r2SCAN meta-GGA gives SrAg3Ti4O12 in Im-3 a mean atoms-in-molecules (AIM) basin volume for Ag of 14.2 Å³, a mean atoms-in-molecules (AIM) basin volume for Sr of 14.1 Å³, a mean atoms-in-molecules (AIM) basin volume for Ti of 6.9 Å³ and a mean atoms-in-molecules (AIM) basin volume for O of 11.4 Å³.
r2SCAN meta-GGA predicts that Au8Zn in Immm has a mean atoms-in-molecules (AIM) basin volume for Au of 17.9 Å³ and a mean atoms-in-molecules (AIM) basin volume for Zn of 11.4 Å³.
r2SCAN meta-GGA gives Ag5Al2 in C2/m a mean atoms-in-molecules (AIM) basin volume for Ag of 18.5 Å³ and a mean atoms-in-molecules (AIM) basin volume for Al of 11.8 Å³.
r2SCAN meta-GGA predicts that Ba3Ga2Ge2 in C2/m has a mean atoms-in-molecules (AIM) basin volume for Ba of 30.5 Å³, a mean atoms-in-molecules (AIM) basin volume for Ga of 28.9 Å³ and a mean atoms-in-molecules (AIM) basin volume for Ge of 35.4 Å³.